Calculated properties

When Sc3ZrO (space group P4/mmm) is calculated with r2SCAN, the intermediate-to-maximum principal plasma frequency ratio is 0.87, the integrated solar absorptance A_sol of an optically flat surface is 48 %, the visible light transmittance of a film 10 nm thick is 35 %, the plasmonic quality factor −ε1/ε2 at 633 nm is 0.14, the 633 nm reflectivity is 52 % and the 633 nm reflectivity contrast between light polarizations is 8 points.
When TiTa5C4 (space group C2/m) is calculated with the Boltzmann equation for a metal (r2SCAN, scaled by Ziman's formula, with PBEsol's spin-orbit correction), the ρph(77 K) from Ziman's resistivity formula is 4.72 uOhm cm.